{"compound": "Y₃VPd₁₂", "space_group": "P4/mmm", "method": "r2SCAN+SOC", "density of states within about 0.4 eV of the Fermi level [states/eV per atom]": 0.481}
{"compound": "Y₂IrRh", "space_group": "P4/mmm", "method": "mBEEF", "density of states within about 0.4 eV of the Fermi level [states/eV per atom]": 0.414}
{"compound": "FeRh₂In", "space_group": "Fm-3m", "method": "r2SCAN", "density of states within about 0.4 eV of the Fermi level [states/eV per atom]": 0.752, "spin polarisation near the Fermi level [%]": -59.31, "largest spin moment on one atom [μB]": 3.507}
{"compound": "WPO₅", "space_group": "C2/c", "system": "sulfur atom occupying a phosphorus lattice site (SP), on 1 of 4 sublattice sites", "method": "HSE06", "density of states within about 0.4 eV of the Fermi level [states/eV per atom]": 0.248}
{"compound": "Co₃Ni₃Cu₄", "space_group": "P3m1", "method": "HSE12s", "remark": "doubtful: the cells may be in different spin or electronic states, so their differences needn't come from the stated change", "density of states within about 0.4 eV of the Fermi level [states/eV per atom]": 0.274, "spin polarisation near the Fermi level [%]": -21.91, "largest spin moment on one atom [μB]": 2.192}
{"compound": "MgPd4Zn3", "space_group": "P4/mmm", "system": "Pb substituting for Mg, 12.5% Pb", "method": "r2SCAN+SOC", "density of states within about 0.4 eV of the Fermi level [states/eV per atom]": 0.242}
{"compound": "Pt₅Zn", "space_group": "P4/mmm", "system": "gallium atom occupying a platinum lattice site (GaPt) (site 2 of 3), on 1 of 20 sublattice sites", "method": "PBEsol", "density of states within about 0.4 eV of the Fermi level [states/eV per atom]": 0.957}
{"compound": "Ti3Mo2Si3C8", "space_group": "P3m1", "system": "Ga substituting for Si (site 1 of 3), 16.7% Ga", "method": "HSE06", "density of states within about 0.4 eV of the Fermi level [states/eV per atom]": 0.248}